First-principles data

crystal, system, functional, remark, "log₁₀[P/(mol m⁻¹ s⁻¹ Pa⁻¹)] for the dilute gas at 200 °C, 5-cell median", "log₁₀[P/(mol m⁻¹ s⁻¹ Pa⁻¹)] for the dilute gas at 400 °C, 5-cell median", "log₁₀[P/(mol m⁻¹ s⁻¹ Pa⁻¹)] for the dilute gas at 900 °C, 5-cell median"
SiO2 in non-crystalline form, one HF molecule, transition-state theory on rev-vdW-DF2 on r2SCAN+rVV10 geometries, "not checked against measurements; a learned potential made the glass; uncertain by an order of magnitude or more; a real film may be far more permeable; in some cells a lower path may be missing, or one of the path's saddles is unconfirmed, so the barrier may be too low", -16.7, -16.1, -15.5